crystal  space group  method  magnetic anisotropy constant [MJ/m³]  magnetic anisotropy energy [meV per magnetic atom]
ZrNbMn₂  I4/mmm  r²SCAN + SOC  -0.26  -0.056
K₃Na₃VI₈  R-3m  r²SCAN + SOC  0.0049  0.018